* W(110) (clean surface), reaction [C4H9S]* + HfCp(OMe)3 → OMe* + [C4H9S]Hf(C5H5)(OMe)2 (HfCp(OMe)3 = (cyclopentadienyl)trimethoxohafnium) at a full inhibitor layer of butanethiol (bound by BuSH → C4H9S* + ½ H2; 6.1 per nm²), lateral cell area 1.48 nm², under 10 Pa of gas: transition-state theory on optB88-vdW//r²SCAN+rVV10 (remark: not checked against measurements; an inhibitor lifts off the surface, over an unknown barrier; from a constrained structure, not a true saddle; with estimated vibrations) log10 of the rate constant of the reaction from the adsorbed state in s⁻¹ (250 °C) -57.8
* amorphous SiO2 with 4.1 OH per nm², reaction O-H* + Ru(EtCp)2 → O-Ru(EtCp)* + EtCpH (Ru(EtCp)2 = bis(ethylcyclopentadienyl)ruthenium) at a full inhibitor layer of octylphosphonic acid (bound by OctPO3H2 + OH* → PC8H18O3* + H2O; 4.1 per nm²), less one molecule per cell,, 1.45 nm² cell, gas at 10 Pa: transition-state theory on HSE06-D3(BJ)//r²SCAN+rVV10 (remark: not checked against measurements; from a constrained structure, not a true saddle; one patch of a glass that a learned potential made; the reference layer relaxed to a lower form; the slab has a lower form; with estimated vibrations) log10 of the rate constant of the reaction from the adsorbed state in s⁻¹ (250 °C) -24.5
* Ru(0001) (clean surface), reaction CCTBA → C12H9Co2O6* + H* (by C-H scission; CCTBA = dicobalt hexacarbonyl tert-butylacetylene) at a full inhibitor layer of aniline (bound by aniline → C6H6N* + ½ H2; 1.9 per nm²), lateral cell area 1.57 nm², under 10 Pa of gas: transition-state theory on rev-vdW-DF2//r²SCAN+rVV10 (remark: not checked against measurements; from a constrained structure, not a true saddle; other bonds change too; the inhibitors move aside, over an unknown barrier; the top may be a constrained point on the way into the layer; with estimated vibrations) log10 of the rate constant of the reaction from the adsorbed state in s⁻¹ (250 °C) 7.7
* amorphous HfO2 with 6.7 OH per nm², reaction GaCl3 → GaCl2* + Cl* at a full inhibitor layer of aniline (bound by aniline + OH* → C6H6N* + H2O; 4.2 per nm²), 1.19 nm² cell, gas at 10 Pa: transition-state theory on optB88-vdW//r²SCAN+rVV10 (remark: not checked against measurements; from a constrained structure, not a true saddle; one patch of a glass that a learned potential made; the constraint may raise the top; with estimated vibrations) log10 of the rate constant of the reaction from the adsorbed state in s⁻¹ (250 °C) 1.7
* a-Al₂O₃ with an OH site density of 7.2 sites/nm², reaction [C6H5O3P]H* + MoCl5 → [C6H5O3P]MoCl4* + HCl at a full inhibitor layer of phenylphosphonic acid (bound by PhPO3H2 + OH* → PC6H6O3* + H2O; 3.6 per nm²), less one molecule per cell,, lateral cell area 1.11 nm², under 10 Pa of gas: transition-state theory on optB88-vdW//r²SCAN+rVV10 (remark: not checked against measurements; an unconfirmed saddle; one patch of a glass that a learned potential made; the reference layer relaxed to a lower form; the slab has a lower form; with estimated vibrations) log10 of the rate constant of the reaction from the adsorbed state in s⁻¹ (400 °C) -1.3
* Cu(111) (clean surface), reaction Si(NCO)4 → Si(NCO)3* + NCO* at a full inhibitor layer of butanethiol (bound by BuSH → C4H9S* + ½ H2; 6.1 per nm²), less one molecule per cell,, lateral cell area 1.48 nm², under 10 Pa of gas: transition-state theory on optB88-vdW//r²SCAN+rVV10 (remark: not checked against measurements; a higher saddle may lie on the way; from a constrained structure, not a true saddle; with estimated vibrations) log10 of the rate constant of the reaction from the adsorbed state in s⁻¹ (250 °C) -17.1
* H/O/TiN(111) with a full O layer on the next-layer N sites and an H:O ratio of 1:3, H sitting on O, reaction O-[C6H11]* + HfCl4 → O-HfCl3* + [C6H11]Cl at a full inhibitor layer of 3-hexyne (bound by hexyne + H* → C6H11*; 3.1 per nm²), less one molecule per cell,, lateral cell area 1.62 nm², under 10 Pa of gas: transition-state theory on rev-vdW-DF2//r²SCAN+rVV10 (remark: not checked against measurements; from a constrained structure, not a true saddle; with estimated vibrations) log10 of the rate constant of the reaction from the adsorbed state in s⁻¹ (250 °C) -24.2
* bare Rh(111), reaction [C4H9S]* + MoCl5 → Cl* + [C4H9S]MoCl4 at a full inhibitor layer of butanethiol (bound by BuSH → C4H9S* + ½ H2; 7.0 per nm²), less one molecule per cell,, 0.99 nm² cell, gas at 10 Pa: transition-state theory on rev-vdW-DF2//r²SCAN+rVV10 (remark: not checked against measurements; a higher saddle may lie on the way; a lower path may exist; each molecule is taken to wait as the bound ion; from a constrained structure, not a true saddle; its electronic state is in doubt; r2SCAN+rVV10's magnetism here may be an artefact; the adsorbed precursor is ionized, so this holds only at about one per cell; the reference layer relaxed to a lower form; the true top may be higher; with estimated vibrations) log10 of the rate constant of the reaction from the adsorbed state in s⁻¹ (400 °C) -17.2